According to r2SCAN+rVV10, silver cadmium aluminum selenide (AgCd2AlSe4) in I-42m, No. 121 has a total magnetic moment per atom of 0.00 μB/atom.

At the r2SCAN meta-GGA level, ZnGeTeO6 in P312, No. 149 shows a total magnetic moment per atom of 0.00 μB/atom.

At the r2SCAN meta-GGA level, α-bismuth trioxide in P21/c, No. 14 shows a total magnetic moment per atom of 0.00 μB/atom.

At the HSE06 hybrid DFT level, MgS in F-43m shows a total magnetic moment per atom of 0.00 μB/atom.

According to r2SCAN meta-GGA, intermetallic Sr2Ir in Fm-3m, No. 225 has a total magnetic moment per atom of 0.00 μB/atom.

According to r2SCAN+U, cesium gadolinium cobalt oxide (CsGdCoO3) in Cmcm, No. 63 (remark: the magnetic order is undecided) has a total magnetic moment per atom of 0.67 μB/atom.

According to r2SCAN+D4, YSb3Te6 in R3m, No. 160 has a total magnetic moment per atom of 0.00 μB/atom.

At the HSEsol level, Hg2Cd2ZnSe5 in I-4m2 shows a total magnetic moment per atom of 0.00 μB/atom.

At the HSE06+D3 level, chalcopyrite CuAlSe2 in I-42d shows a total magnetic moment per atom of 0.00 μB/atom.

According to r2SCAN meta-GGA, Na6CdGe2 in C2/m has a total magnetic moment per atom of 0.00 μB/atom.

At the r2SCAN meta-GGA level, intermetallic DyNi3Be2 in P6/mmm, No. 191 (remark: 4f moments left out) shows a total magnetic moment per atom of 0.00 μB/atom.

At the r2SCAN meta-GGA level, yttrium indium nitride (YIn3N4) in Cm, No. 8 shows a total magnetic moment per atom of 0.00 μB/atom.

According to r2SCAN+rVV10, PbSiTe2 in Pm has a total magnetic moment per atom of 0.00 μB/atom.

At the r2SCAN meta-GGA level, Na2ZnGeSe4 in I-4, No. 82 shows a total magnetic moment per atom of 0.00 μB/atom.

According to r2SCAN meta-GGA, NaCaYMoO6 in P21 has a total magnetic moment per atom of 0.00 μB/atom.

According to r2SCAN+U, bismuth nickel oxide (Bi2NiO6) in P-31m, No. 162 has a total magnetic moment per atom of 0.00 μB/atom.